formula  symmetry  functional  remark  ΔH_mix relative to SnHg₃S₄ (I-42m) and SnCd₃S₄ (I-42m) [meV/atom]
SnCd₂HgS₄  I-4, no. 82  LDA  doubtful: the cell and its end members may not have kept one structure  0.688